First-principles data

Within r2SCAN+D3(BJ)-ATM, barium indium oxide (Ima2, no. 46) ((001) plane strained biaxially by +2%) (remark: doubtful) is found to have a direction-averaged optical dielectric constant of 4.188 and a long-wavelength index of refraction (isotropic average) of 2.046.